Formula	Space group	Method	Bulk modulus B0 [GPa]
BaZnO2	P3121	GGA-PBEsol	93